First-principles data

Calculations on an O atom (bonded to 2 Ga and 1 Zn at 1.89 to 1.97 Å) in amorphous InGaZnO4 with a low mass density of 5.53 g cm⁻³ (non-defective cell, melt-quench realization 7) with LAK on r²SCAN geometries (remark: such values missed their lab check; a learned potential made the glass) yield a quadrupole coupling C_Q of ¹⁷O of 4.76 MHz.